K$_2$Ag$_2$TiS$_4$ (P4$_2$/mcm, No. 132) | r²SCAN | computed direct gap E$_g$^dir 1.96 eV
Mg$_6$PtO$_8$ (Fm$\bar{3}$m, No. 225) | HSE06 | computed direct gap E$_g$^dir 4.42 eV
Cs$_2$CuScBr$_6$ (Fm$\bar{3}$m, No. 225) | r²SCAN+rVV10 | computed direct gap E$_g$^dir 2.09 eV
CrThSe3 (Pnma) | HSE06 | computed direct gap E$_g$^dir 1.82 eV
Li2Ca3Zn2As4 (P-3m1) | HSE06 | computed direct gap E$_g$^dir 0.97 eV
Na7NbSiSe8 (P1) | HSE06 | computed direct gap E$_g$^dir 2.56 eV | volumetric mass density 3.25 g cm⁻³
titania (I4/mmm, No. 139) | HSE06 | computed direct gap E$_g$^dir 4.68 eV | volumetric mass density 2.56 g cm⁻³ | signed distance to the hull of all other phases (positive above) 32 meV/atom; vs experimental value: TiO2 (anatase, I41/amd): smallest direct gap 3.5 eV; TiO2 (rutile, P42/mnm): density 4.25 g/cm³ (from X-ray cell)
CsMo$_3$O$_8$ (P$\bar{3}$m1, No. 164) | r²SCAN | computed direct gap E$_g$^dir 1.09 eV
RbK5O3 (#156) | HSE06 | computed direct gap E$_g$^dir 3.33 eV
TlCrSe2 (R3m) | HSE06 | computed direct gap E$_g$^dir 1.67 eV | volumetric mass density 7.26 g cm⁻³
NaCu3Te2 (R-3m) | HSE06+D3 | computed direct gap E$_g$^dir 1.33 eV | volumetric mass density 6.76 g cm⁻³ | signed distance to the hull of all other phases (positive above) 23 meV/atom
CsTlO$_2$ (Pbca, No. 61) | HSE06 | computed direct gap E$_g$^dir 2.00 eV
KCuVF$_7$ (C2/c, No. 15) | r²SCAN+U | computed direct gap E$_g$^dir 1.09 eV
Be$_2$NH (Pna2$_1$, No. 33) | HSE06 | computed direct gap E$_g$^dir 5.20 eV
Si$_2$H$_4$Cl$_3$ (P1, No. 1) | r²SCAN+D4 | computed direct gap E$_g$^dir 3.23 eV
wurtzite beryllium selenide | HSEsol | computed direct gap E$_g$^dir 5.01 eV | volumetric mass density 4.36 g cm⁻³; vs experimental value: BeSe (sphalerite, F-43m): density 4.315 g/cm³; BeSe (zincblende, F-43m): smallest direct gap 5.5 eV (direct gap at zone centre)
Cs$_2$Mn$_2$VS$_4$ (Ibam, No. 72) | r²SCAN+rVV10 | computed direct gap E$_g$^dir 0.57 eV
Tl$_2$SnF$_6$ (P$\bar{3}$m1, No. 164) | HSE06 | computed direct gap E$_g$^dir 5.55 eV
Hg$_2$TeI (Cmcm, No. 63) | HSE06 | computed direct gap E$_g$^dir 1.85 eV
Lu$_2$ZrO$_3$F$_4$ (C2, No. 5) | HSE06 | computed direct gap E$_g$^dir 6.75 eV
SrBe$_3$O$_4$ (P$\bar{6}$2c, No. 190) | r²SCAN | computed direct gap E$_g$^dir 4.65 eV
anti-Ruddlesden-Popper Sr$_4$P$_2$O (I4/mmm, No. 139) | r²SCAN+rVV10 | computed direct gap E$_g$^dir 1.60 eV
beta-nickel diphosphate | HSE06 | computed direct gap E$_g$^dir 5.39 eV
Cu$_4$SiS$_4$ (P$\bar{4}$3m, No. 215) | HSE06 | computed direct gap E$_g$^dir 1.19 eV